First-principles data

Within RPBE, Ca4Al2Si2O11 in C2 (compare: mixture) is found to have a RPBE band gap of 4.65 eV.

Within RPBE, orthorhombic Y4Ni3Al intermetallic in #25 (compare: elements) is found to have a RPBE band gap of 0.00 eV.

Within RPBE, antiperovskite K3OBr (compare: mixture) is found to have a RPBE band gap of 0.99 eV.